First-principles data

1. ZnInPO8S (space group I-4m2, #119): HSE06 hybrid DFT computed energy band gap 5.37 eV
2. Bi2GeTeO8 (space group P2/c, #13): HSE06 hybrid DFT computed energy band gap 2.39 eV